Calculated properties

BF$_{2}$ on Pt(111) by rev-vdW-DF2 => shortest B-Pt distance (adsorbate B, surface Pt) 2.02 angstrom, r(F–B) within the adsorbate 1.33 angstrom